formula  symmetry  case  functional  remark  VBM depth below vacuum [eV]  observed
ScVAs2Br2  Pm, No. 6  atomically thin sheet, 1-layer  PBE+D3(BJ)  doubtful  5.52  -
Li2TaNbO6  Amm2, No. 38  (0 1 0)-oriented surface, 6.6 Å slab  DFT-LDA  -  7.99  -
GeP  C2/m, No. 12  atomically thin sheet, 1-layer  HSE  doubtful: the result may owe much to the strain of another method's geometry  5.89  -
In2AsSb  P3m1  (11-20) surface, 4.4 Å film  GGA-PBEsol  -  5.15  -
C  Fd-3m  (110) surface, 20.1 Å film, hydrogen-capped  GGA-PBEsol  -  2.94  -
Sc4InN5  C2/m, No. 12  (1 0 0)-oriented surface, 18.4 Å slab  B3LYP+D3(BJ)  -  3.82  -
InP  -  slab model of the (110) surface, with a thickness of about 8 Å  r²SCAN  -  5.52  -
ScSbSeSTe  -  atomically thin sheet  GGA-PBE  doubtful  6.09  -
MgO  -  slab model of the (110) surface, about 10 Å thick, with zinc in place of the outermost magnesium  GGA-PBE  -  5.69  -
AgTaO3  R-3c, No. 167  (11-20)-oriented surface, 11.0 Å slab  GGA-PBEsol  -  5.68  -
beta-cristobalite SiO2  I-42d, No. 122  (1 1 0)-oriented surface, 12.5 Å slab  PBE+D4  -  8.40  SiO2 (amorphous): ionisation energy 9.4 eV
ferroelectric LiNbO3  R3c, No. 161  (11-20)-oriented surface, 7.7 Å slab  GGA-PBE  -  7.31  -